Simulation summary

Compound, Symmetry, Case, Functional, Remark, Defect formation energy [eV]
tetragonal Pt2Pd9Ag, P4/mmm, "neutral O interstitial defect, 24-atom cell, from the pure elements", LDA, doubtful: it includes the strain energy of another functional's geometry, 0.11
hexagonal LiCdBO3, P-6, "neutral antisite Li on the Cd sublattice, 36-atom cell, from the pure elements", MACE-MPA-0 (machine-learned potential), -, -0.65
hexagonal Sc2HfZn6, P6/mmm, "neutral Zn vacancy, 27-atom cell, from the pure elements", r2SCAN+SOC, -, 1.98
orthorhombic Pd14ZnAs, Amm2, "neutral antisite Zn on the Pd sublattice (site 1 of 7), 32-atom cell, from the pure elements", r2SCAN+D3(BJ), -, -1.44
hexagonal Ni7B3, P6_3mc, "neutral C interstitial defect, 40-atom cell, Ni-rich", r2SCAN, -, 2.29
hexagonal Rb2NaP, P6_3/mmc, "neutral Na vacancy, 32-atom cell, from the pure elements", HSE06, doubtful: it includes the strain energy of another functional's geometry, 1.29
In4Al3Sb7, Imm2, "neutral In vacancy (site 1 of 2), 28-atom cell, from the pure elements", PBEsol, doubtful, 2.37
triclinic AgPS4, P-1, "neutral Ag vacancy (site 2 of 2), 36-atom cell, from the pure elements", LDA, doubtful: it includes the strain energy of another functional's geometry, 1.55
rhombohedral Na2YInI6, R3, "neutral antisite In on the Na sublattice (site 1 of 2), 30-atom cell, from the pure elements", MACE-MPA-0 (machine-learned potential), -, 1.72
trigonal Zr2TiSn2Se10, P3m1, "neutral Sn vacancy (site 2 of 2), 45-atom cell, from the pure elements", LDA, doubtful: it includes the strain energy of another functional's geometry, 2.80
monoclinic Ga6Al2NP7, Pm, "neutral Ga vacancy (site 4 of 6), 32-atom cell, from the pure elements", r2SCAN+D4, -, 4.91
MgSn3Zn2O6, Pmm2, "neutral Sn interstitial, 24-atom cell, from the pure elements", r2SCAN+D3(BJ), -, 3.13